CoO₂ (I4/m) by DFT-HSE06 -> formation energy -0.84 eV per atom
ScTi₂Al₅ (I4/mmm) by DFT-r2SCAN -> calculated band gap 0.00 eV
P₄O₇S (P-1) by r2SCAN+rVV10 -> shear modulus 7 GPa, Young's modulus 19 GPa
Y3MnCo8 (R-3m) by DFT-r2SCAN -> largest atomic moment 3.25 μB, magnetisation 0.90 T, size of the spin polarisation at Fermi level 63 %, lead of parallel spins over the best other order 63 meV per magnetic atom
Li₄CrO₅ (P-1) by DFT-HSE06 -> calculated band gap 2.55 eV
CaRu2B2C (I4/mmm) by DFT-r2SCAN -> largest atomic moment 0.89 μB, magnetisation 0.34 T, size of the spin polarisation at Fermi level 29 %, lead of parallel spins over the best other order 12.8 meV per magnetic atom
CaO₂(100) slab (Pa-3) by DFT-r2SCAN -> ionization potential 4.25 eV
TaNi6Al (P63/mmc), interstitial C by DFT-r2SCAN -> binding energy of one added C atom -1.69 eV, volume that one added C atom takes up 8.9 Å³, change of the cell's net moment with one C atom added 0.00 μB
V₅O₁₂ (P2₁/c) by r2SCAN+U -> energy of a vacancy of O in a face 1.34 eV
A15 Ta₃Au(211) slab (Pm-3n) by r2SCAN+rVV10 -> surface energy 2.75 J/m²
Nb₆IrAu(100) slab (Pm-3) by DFT-r2SCAN -> surface energy 2.52 J/m²
Zr₂Ti₃Si₄(11-3) slab (P2₁/c) by DFT-r2SCAN -> work function 3.83 eV